Calculated properties

At the PET-OMat-S (machine-learned potential) level, trigonal LiTl<sub>2</sub>TiCl<sub>6</sub> in P-3m1 (remark: without LO-TO splitting) shows a highest optical phonon frequency at Γ of 357 cm^-1. At the MACE-MPA-0 (machine-learned potential) level, tetragonal AuAlS<sub>2</sub> in P4<sub>2</sub>/m (remark: without LO-TO splitting) shows a highest optical phonon frequency at Γ of 447 cm^-1.